DFT results

When N adsorbed on Al-terminated Al₃Ti(110) (the most weakly bound atom of an adsorbed layer of 10.0 N atoms/nm² (7 per cell), with the others left on the surface, most stable site) is calculated with rev-vdW-DF2 (remark: the layer reconstructs the surface, and other reconstructions may be lower; metastable, as a structure with a displaced host atom lies over 1 eV lower), the max. host atom displacement (combined effect of all N in the cell) is 1.32 angstrom and the N-induced host strain energy (supercell total for all N atoms) is 5.36 eV.